crystal, system, functional, remark, result
wurtzite-type GaN with boron substituted on 4.17% of the cation sites, "(0001) film at +3% biaxial strain, one quasi-random Ga46B2N48 cell", r2SCAN+rVV10, -, volumetric mass density 5.848 g cm⁻³; effective IR-active phonon frequency for E ⊥ c 510 cm^-1; effective polar phonon frequency (∥ c) 519 cm^-1
reaction Cu(dmap)2* → Cu(CH3N(CH3)CH2CH(CH2)O)(dmap)* + H* on Al-terminated θ-CuAl2(001) precovered with 15.9 Al per nm², "1.83 nm² cell, dmap: 1-dimethylamino-2-propoxide", optB88-vdW//rev-vdW-DF2, "the same calculation in rev-vdW-DF2 missed its lab check on clean surfaces' barriers; the surface itself rearranges; only an estimate, as no saddle converged", "TS energy vs. gas-phase reactant -2.35 eV; transition-state destabilisation relative to the clean surface, both energies referenced to the gas (positive = less stable) 0.81 eV"